Relaxed structures from a DFT study of the reaction Al(C2H5)3* → Al(C2H5)2* + C2H5* on Al/Sc-terminated Al3Sc(111) precovered with 2.5 acac per nm²

They can include metastable forms and reference structures, such as a clean host or a free molecule. Learned potentials proposed many of the starting structures, and made any amorphous part.

A slab (Al84C25H35O10Sc28), relaxed in rev-vdW-DF2 with the first 56 atoms held:
182
Lattice="15.3199 0 0 -7.66 13.2674 0 0 0 25" pbc="T T F"
Sc 0 0 6
Al 7.66 0 6
Al 2.736 0.948 6
Al 10.396 0.948 6
Sc 5.471 1.895 6
Al 13.131 1.895 6
Al 0.547 2.843 6
Al 8.207 2.843 6
Al 3.283 3.791 6
Sc 10.943 3.791 6
Al -1.641 4.738 6
Al 6.019 4.738 6
Sc 1.094 5.686 6
Al 8.754 5.686 6
Al -3.83 6.634 6
Al 3.83 6.634 6
Al -1.094 7.581 6
Sc 6.566 7.581 6
Al 1.641 8.529 6
Al 9.301 8.529 6
Sc -3.283 9.477 6
Al 4.377 9.477 6
Al -0.547 10.424 6
Al 7.113 10.424 6
Al -5.471 11.372 6
Sc 2.189 11.372 6
Al -2.736 12.32 6
Al 4.924 12.32 6
Al 6.019 0.316 8.364
Al 13.678 0.316 8.364
Al 1.094 1.264 8.364
Sc 8.754 1.264 8.364
Al 3.83 2.211 8.364
Al 11.49 2.211 8.364
Sc -1.094 3.159 8.364
Al 6.566 3.159 8.364
Al 1.641 4.107 8.364
Al 9.301 4.107 8.364
Sc 4.377 5.054 8.364
Al 12.037 5.054 8.364
Al -0.547 6.002 8.364
Al 7.113 6.002 8.364
Al 2.189 6.95 8.364
Sc 9.848 6.95 8.364
Al -2.736 7.897 8.364
Al 4.924 7.897 8.364
Sc 0 8.845 8.364
Al 7.66 8.845 8.364
Al -4.924 9.793 8.364
Al 2.736 9.793 8.364
Al -2.189 10.74 8.364
Sc 5.471 10.74 8.364
Al 0.547 11.688 8.364
Al 8.207 11.688 8.364
Sc -4.377 12.636 8.364
Al 3.283 12.636 8.364
Sc 2.179 2.511 10.642
Sc 12.083 0.62 10.719
Al 0.002 4.487 10.716
Al 2.76 5.377 10.721
Al 5.478 6.32 10.737
Al -4.352 8.231 10.704
Sc 3.282 8.197 10.684
Al 1.105 10.114 10.686
Al -3.865 11.045 10.697
Al 3.866 11.039 10.699
Al 6.592 12.012 10.739
Al 1.644 12.973 10.725
Al 4.387 0.645 10.773
Al 7.101 1.546 10.776
Al -0.553 1.575 10.754
Al 9.879 2.504 10.83
Al 4.918 3.483 10.831
Al 12.584 3.514 10.785
Sc 7.67 4.375 10.783
Al 10.406 5.376 10.823
Al 8.228 7.238 10.787
Al 0.557 7.307 10.762
Al -1.589 9.18 10.766
Al 5.989 9.18 10.781
Sc 8.718 10.052 10.784
Sc -1.157 12.001 10.801
Al -6.045 12.916 10.806
Sc -2.145 6.354 10.894
Al 0.518 2.968 12.854
Al 2.727 0.947 13.033
Al 3.185 3.841 12.995
Al -3.895 6.832 13.03
Sc 2.257 11.366 12.987
Al 10.476 0.909 13.095
Al 13.148 1.935 13.147
Al 5.962 4.787 13.139
Sc 1.093 5.725 13.11
Al 8.749 5.671 13.145
Al 1.658 8.589 13.086
Al 4.243 9.444 13.12
Sc -3.269 9.603 13.076
Al -0.346 10.522 13.081
Al -5.487 11.348 13.051
Al 4.896 12.167 13.061
Al 0.169 13.255 13.074
Sc -0.029 0.087 13.23
Al 8.254 2.638 13.194
Al 3.861 6.589 13.195
Sc 6.563 7.617 13.153
Al 7.032 10.518 13.198
Sc 5.453 1.871 13.291
Sc 11.014 3.863 13.309
Al 9.331 8.428 13.294
Al -2.954 12.278 13.345
Al -1.566 4.587 13.507
Al -1.101 7.763 13.525
O -1.396 9.604 14.324
O 8.347 11.486 14.403
O 1.497 1.011 14.523
O 9.441 4.645 14.532
O 6.754 9.253 14.499
O 5.728 3.538 14.616
O -0.324 5.38 14.624
O 5.235 0.199 14.746
O 13.99 0.952 14.701
O 12.364 4.717 14.821
C 7.996 8.68 15.048
C -2.354 10.601 14.967
C 8.669 3.462 15.056
C -0.708 6.667 15.245
H -3.887 9.004 15.224
H 7.061 6.682 15.303
H 10.579 2.414 15.388
H 3.282 2.755 15.538
C 1.394 1.743 15.643
H 1.388 7.21 15.576
C 8.729 11.001 15.666
C 6.292 3.993 15.784
C -3.293 9.757 15.803
C -1.612 11.545 15.835
C -1.733 12.89 15.769
C 14.218 1.555 15.876
C 9.619 2.61 15.898
C -2.926 5.594 15.886
C 7.598 7.469 15.878
C 8.648 9.682 15.915
C 7.62 3.981 15.972
H 9.179 1.616 16.078
C -1.927 6.488 16.059
C 0.44 7.128 16.134
H -5.148 12.5 16.189
H 7.05 1.376 16.265
C 0.171 1.946 16.281
C 2.672 2.187 16.263
H 12.453 2.687 16.259
H 4.648 5.278 16.276
H 8.492 6.972 16.285
H -4.008 10.401 16.323
H 10.303 5.52 16.381
H 0.224 8.126 16.549
H -2.72 9.168 16.542
H 3.283 1.314 16.562
C -6.038 12.003 16.615
H 12.338 0.975 16.718
C 13.013 1.846 16.701
H 6.932 7.774 16.707
H -1.043 11.114 16.67
C 6.484 0.577 16.767
C 5.311 4.548 16.769
H -6.775 12.787 16.845
H 9.839 3.073 16.875
H 7.98 4.404 16.921
C 11.28 5.473 16.879
H -2.008 7.132 16.937
H 9.042 9.326 16.871
H 0.589 6.419 16.97
H 2.486 2.817 17.142
H 0.221 2.486 17.228
H 4.671 3.75 17.176
H 5.667 1.072 17.32
H 11.331 4.51 17.412
H 7.135 0.066 17.488
H 5.831 5.037 17.603
H 11.357 6.277 17.625
H -5.754 11.512 17.555
H 13.286 2.121 17.729
